We ran DFT (PBEsol) on the (100) surface of LaNiBN [P4/nmm] (7.5 Å film) and found that its work function is 2.68 eV.
When InGa₂Al₃As₅P [Cm] is calculated with DFT (r2SCAN), the volume is 23.3 Å³/atom.